DFT results

Formula & Space group & System & Theory & Lattice constant a [Å] & Lattice constant b [Å] & Lattice constant c [Å] & Mean distance from the doped site to its 12 nearest neighbours [Å] & Change in volume per atom [%] \\
\hline
Ir$_2$RhW & Amm2, No. 38 & $\mathrm{Ag_{Ir}}$ (site 2 of 3), 1 of 16 replaced & DFT-r2SCAN & 4.392 & 5.504 & 9.518 & 2.761 & 0.503 \\